Calculated properties

With DFT (PBEsol), we obtain for the neutral Ge vacancy (V_Ge) (5-fold site) in La₂Zn₄SnGe₃ (lanthanum zinc tin germanide) (P4̄m2, No. 115) (30-atom cell) a near-Fermi-level density of states (DOS, window half-width ≈ 0.4 eV) of 0.320 states/eV per atom.

Calculations on the (1 1 0) facet of intermetallic ZrCoNiSn (F4̄3m, No. 216) (4.4 Å film) with DFT-LDA yield a vacuum work function of 4.11 eV.

With r2SCAN meta-GGA, we obtain for the (112̄0) facet of intermetallic MoNiCu (P6̄m2, No. 187) (8.2 Å film) a surface energy σ of 2.68 J m⁻².

Calculations on a two-dimensional structure of MoVS₄ (molybdenum vanadium sulfide) (Cm, No. 8) (2 layers) with DFT-LDA yield a vacuum work function of 6.28 eV.

With r2SCAN meta-GGA, we obtain for Ag₃AsSe₄ (Pmn2₁, No. 31) a volumetric mass density of 5.865 g cm⁻³, an average nearest-neighbour interatomic distance of 2.452 Å, a lattice parameter a of 8.085 Å, a b-axis lattice constant of 7.416 Å, a unit-cell parameter c of 6.747 Å and an average nearest-neighbor distance around As (CN = 4) of 2.360 Å.

With r2SCAN meta-GGA, we obtain for a Rh dopant on a Ge site (Rh_Ge) in stannite Cu₂ZnGeTe₄ (1 in 5) (remark: doubtful) an energy of substitution of 0.61 eV.

Calculations on Cu substituting for Ag in AgMnSnSe4 (Imma) (1 in 4) with HSE06 hybrid DFT yield a total spin moment per cell of 15 μ_B and a largest atomic spin magnetic moment of 3.964 μ_B.

Calculations on the (1 1 0) facet of intermetallic FeRh₂In (Fm3̄m, No. 225) (6.5 Å film) with r2SCAN+rVV10 yield a net magnetization of 1.14 μ_B/atom.

Calculations on Se substituting for I (site 2 of 5) in NbI5 (P21/c) (1 in 20) with rev-vdW-DF2 (remark: doubtful: it includes the strain energy of another functional's geometry) yield an energy of substitution of 1.19 eV.

With HSE06 hybrid DFT, we obtain for a neutral Ga-on-Co antisite defect (Ga_Co) in CrCo₂GaC (chromium cobalt gallium carbide) (P4/mmm, No. 123) (30-atom cell, from the pure elements) (remark: doubtful: it includes the strain energy of another functional's geometry) a formation energy E_f of 2.28 eV.

Calculations on the (0 0 1) facet of intermetallic Zr₆Ru₅Pd (Immm, No. 71) (6.9 Å film) with r2SCAN+rVV10 yield a calculated bandgap energy of 0.00 eV.

With N12, we obtain for an Ir dopant on a Sn site (Ir_Sn) in tin disulfide (I4₁/amd, No. 141) (1 in 8) (remark: doubtful) an energy of substitution of 0.23 eV.